First-principles data

Crystal; Symmetry; Method; Real part of the dielectric function at 633 nm; ε2 at 633 nm
ScHfAg6; Pmm2; DFT (r2SCAN); -1.2; 17
monoclinic Mg4GaSn; C2/m; DFT (r2SCAN); -15; 34
hexagonal Nb2Cr3Ir; P6_3/mmc; DFT (r2SCAN); 1.9; 32
tetragonal ordered W0.1Mo0.9; P4/mmm; DFT (r2SCAN); 3.7; 31
rhombohedral SrAg3Se3; R-3; r2SCAN+rVV10; 3.4; 0.17
orthorhombic Y7Ir2Se2; Imm2; DFT (r2SCAN); 1.2; 12
YTiSn; P4/nmm; DFT (r2SCAN); 5.3; 18
monoclinic RhPd3B2; C2/m; DFT (r2SCAN); -0.64; 18
hexagonal Ti3Co2Sn3; P-62m; DFT (r2SCAN); 5.4; 23
monoclinic Sr2AgAu6Al; C2/m; DFT (r2SCAN); -8.5; 17
BaCuAuSn2; I-4m2; DFT (r2SCAN); 3.6; 15
cubic MgZrRuIr; F-43m; DFT (r2SCAN); -5.9; 16